NaLiTe2 [P3m1] was studied in PBE+D3(BJ)-ATM, where its E_f equals -0.67 eV atom⁻¹.
Ti2Te3 [P-31c] (in the unit cell of Cr2Te3) was studied in DFT-PBEsol, where its near-Fermi-level density of states (DOS, window half-width ≈ 0.4 eV) equals 0.697 states/eV per atom.